{"formula": "cubic In2O3 (Ia-3) doped with 1.9×10²¹ cm⁻³ Br (4.17% of the O sites)", "case": "periodically doped with neutral impurities, r2SCAN cell parameters from before doping, excluding SOC", "xc": "HSE06 on r2SCAN geometries", "remark": "not checked against measurements", "band velocity at the Fermi surface normalized to the undoped band's (corrected for the dopant array's band folding)": 1.02, "spectral weight of the unfolded band at the Fermi surface [%]": 94, "Br contribution to the band at the Fermi level [%]": 2.3, "projected weight of the undoped band on the atom to be replaced, at the Fermi surface [%]": 2.0}
{"formula": "anatase TiO2 (I41/amd) with W on 3.12% of the Ti sites (9.1×10²⁰ cm⁻³)", "case": "periodic array of neutral dopants, at the undoped r2SCAN lattice, no spin-orbit coupling", "xc": "r2SCAN", "remark": "not checked against measurements", "band velocity at the Fermi surface normalized to the undoped band's (corrected for the dopant array's band folding)": 0.97, "spectral weight of the unfolded band at the Fermi surface [%]": 95, "W contribution to the band at the Fermi level [%]": 9.2, "projected weight of the undoped band on the atom to be replaced, at the Fermi surface [%]": 3.0}